Calculated properties

Formula	Symmetry	Method	Result
triclinic K2Cu3FeF12	P-1, #2	r2SCAN+U	net magnetic moment μ 0.17 Bohr magnetons per atom
trigonal BaCaAu2In2	P-3m1, #164	r²SCAN	EFG Vzz (Ba) -6.28 ×10²¹ V/m²; Ba quadrupolar asymmetry parameter ηQ 0.00; magnitude of the Ba quadrupole coupling constant 35.8 MHz; frequency of the uppermost Ba NQR line 17.9 MHz; EFG Vzz (Ca) 1.12 ×10²¹ V/m²; Ca quadrupolar asymmetry parameter ηQ 0.00
tetragonal Sr2GdCu2IrO8	P4/mmm, #123	r²SCAN	average volume per atom 12.2 Å^3/atom
orthorhombic ScGaO3	Pnma, #62	r²SCAN	magnitude of the Ga quadrupole coupling constant 13.0 MHz; frequency of the uppermost Ga NQR line 7.26 MHz